| compound | space group | case | method | result |
|---|---|---|---|---|
| orthorhombic Ge<sub>3</sub>TaTiV | Imm2 | P = 15 GPa | DFT (PBEsol) | V/N 15.2 Å^3/atom |
| orthorhombic Ba<sub>2</sub>O<sub>3</sub>Sr | Immm | Imm2 ordering | hybrid DFT (HSE06) | a-axis length 3.812 Å; lattice constant b 5.411 Å; cell length c 11.53 Å; ρ<sub>calc</sub> 5.728 g cm⁻³; ⟨d<sub>NN</sub>⟩ 2.654 Å |